crystal	system	method	remark	result
amorphous Ga-Zn mixed oxide with a molar Ga-to-Zn ratio of 1:1	Zn atom (bonded to 4 O; 2.55 Å from the defect) at interstitial H (charge +1; as a hydroxyl; nearest metals Zn at 2.3 Å, Zn at 2.3 Å, Ga at 2.4 Å, Zn at 2.5 Å and Ga at 3.0 Å)	r2SCAN	such values missed their lab check; a learned potential made the glass; the sign means little, as η is near 1	⁶⁷Zn NMR quadrupolar coupling parameter C_Q 18.2 MHz; quadrupolar asymmetry 0.92
In-Ga-Zn oxide (amorphous, 1:3:2 metal atomic ratio)	Zn atom (bonded to 4 O; 2.42 Å from the defect) at interstitial H (charge +1; as a hydroxyl; nearest metals Ga at 2.3 Å, Zn at 2.4 Å, Zn at 2.5 Å, Zn at 2.7 Å and Ga at 2.9 Å)	HSE06 on r2SCAN geometries	such values missed their lab check; a learned potential made the glass; includes a lasting rearrangement of the glass	⁶⁷Zn NMR quadrupolar coupling parameter C_Q 15.7 MHz
amorphous In-Zn mixed oxide with a molar In-to-Zn ratio of 1:2	Zn atom (neighbours O at 1.97, 1.98 and 1.99 Å; H at 1.63 Å; nearest metal Zn at 2.85 Å; 1.63 Å from the defect) at an O vacancy holding one H (charge -1; as H on metal; the missing O was bonded to 5 Zn; nearest metals Zn at 1.8 Å, Zn at 1.9 Å, Zn at 2.1 Å, Zn at 2.2 Å and Zn at 2.3 Å)	LAK on r2SCAN geometries	such values missed their lab check; a learned potential made the glass; it may ionize in a larger cell; metals trap two of the electrons, and in HSE06 such forms are almost never as stable as charge +1; the sign means little, as η is near 1	⁶⁷Zn NMR quadrupolar coupling parameter C_Q 15.6 MHz; quadrupolar asymmetry 0.95
In-Ga-Zn oxide (amorphous, 2:1:3 metal atomic ratio)	Zn atom (bonded to 4 O; to 3 O without the defect; 3.81 Å from the defect) at interstitial H (charge -1; as a hydroxyl; nearest metals Ga at 2.3 Å, Zn at 2.6 Å, Ga at 2.6 Å, In at 2.8 Å and In at 2.8 Å)	LAK on r2SCAN geometries	such values missed their lab check; a learned potential made the glass; metals trap two of the electrons, and in HSE06 such forms are almost never as stable as charge +1; includes a lasting rearrangement of the glass	⁶⁷Zn NMR quadrupolar coupling parameter C_Q 25.9 MHz